ZrNiRhPt [Pmmm]; r2SCAN; enthalpy of formation: -0.82 eV/atom
Hf₂AlN [R3̄m]; r2SCAN; mean atomic volume: 15.7 Å3/atom
LaGeBO5 [P31]; r2SCAN; enthalpy of formation: -2.78 eV/atom
Hf₈C₂N₃ [C2/m]; r2SCAN; worst-axis ρ0λ: 26.3 ×10⁻¹⁶ Ω m²
Pd₁₂AgBi₃ [P4/mmm]; r2SCAN; average interband dielectric loss factor ε″ over the 800–2500 nm band: 54
BaCu₆Al₁₂ [R3̄m]; r2SCAN; spectral width of the hyperbolic regime: 0.00 eV; average interband dielectric loss factor ε″ over the 800–2500 nm band: 61
CmCrPo₂O [C2/m]; r2SCAN; Cr–O nearest-neighbor distance: 2.07 Å; shortest Cm–O bond length: 2.34 Å; Cr–Po nearest-neighbor distance: 2.79 Å
Ca₃Pd₄Sn₄ [I4̄3m]; r2SCAN; R at λ = 450 nm: 49 %; R at λ = 550 nm: 47 %; R at λ = 633 nm: 56 %; R at λ = 650 nm: 56 %
La3ScSb4 [P2/c]; r²SCAN+rVV10; mean Bader basin volume V_Bader of La: 24.0 Å^3; mean Bader basin volume V_Bader of Sc: 13.5 Å^3; mean Bader basin volume V_Bader of Sb: 43.5 Å^3
Mn₂IBr₂F [P3m1]; r²SCAN+U+rVV10; mean atomic volume: 23.8 Å3/atom
ordered AlSb₀.₁₂₅As₀.₈₇₅ [F4̄3m]; r2SCAN; 11 component of the elastic stiffness tensor in Voigt notation: 111 GPa; 12 component of the elastic stiffness tensor in Voigt notation: 52.7 GPa; 44 component of the elastic stiffness tensor in Voigt notation: 55.2 GPa
YScPdGa [Amm2]; r2SCAN; unscreened Drude ħω_p: 3.23 eV; smallest principal Drude plasma energy ħω_p: 1.96 eV; position of the lowest plasmon resonance: 12.78 eV; localised surface plasmon Q factor (−ε1/ε2) for 633 nm light: 0.13; solar absorptance at zero transmittance: 43 %; daylight transmittance of a 10 nm film: 31 %
K₂UBr₄F₂ [C2/m]; r²SCAN+U; enthalpy of formation: -2.43 eV/atom
YAu₆Ga [C2/m]; r2SCAN; worst-axis ρ0λ: 25.1 ×10⁻¹⁶ Ω m²
C₁₃H₈O₃S [C2/c]; r²SCAN+rVV10; mean Bader basin volume V_Bader of C: 10.3 Å^3; mean Bader basin volume V_Bader of H: 5.8 Å^3; mean Bader basin volume V_Bader of O: 18.0 Å^3; mean Bader basin volume V_Bader of S: 6.7 Å^3
Pt₃In₂Ga₂ [C2/m]; r2SCAN; R at λ = 450 nm: 47 %; R at λ = 550 nm: 56 %; R at λ = 633 nm: 61 %; R at λ = 650 nm: 62 %
CsRbV₂O₆ [C2/c]; HSE06; theoretical smallest valence-to-conduction band separation at the same k-point: 4.59 eV; theoretical Eg^SOC: 4.51 eV
ordered Ta₀.₈₇₅Nb₀.₁₂₅ [I4/mmm]; r2SCAN; R at λ = 450 nm: 43 %; R at λ = 550 nm: 36 %; R at λ = 633 nm: 53 %; R at λ = 650 nm: 59 %
K7SrBi2B15O30 [R32]; r2SCAN; ρ: 2.99 g/cm3
La₅YN₄ [C2/m]; r2SCAN; net spin moment: 0.02 μ_B/atom
RbTcCl6 [R-3m]; r²SCAN+rVV10; lightness (L*): 52; a* value: -2; CIE 1976 b* coordinate: 4; chroma (C*ab): 4
ScCu₂Ag [Fm3̄m]; r2SCAN (remark: metallic, and in good metals electrons carry most of the heat); Pugh's ratio B/G: 4.35; vl: 4.41 km s⁻¹; transverse acoustic velocity: 1.85 km s⁻¹; Debye sound velocity vD: 2.09 km s⁻¹; characteristic Debye temperature Θ: 251 K; amorphous limit of the lattice thermal conductivity: 0.73 W/m-K
Pb5SeS4 [I4/mmm]; HSE06; theoretical band gap Eg: 0.73 eV
C₁₄H₁₁KO₄ [C2/c]; r²SCAN+rVV10 shifted to the HSE06 gap; refractive index at 589 nm for light polarized along b: 1.58; refractive index (589 nm, 31° from c): 1.85; index of refraction at 37° to the a-axis for a wavelength of 589 nm: 1.96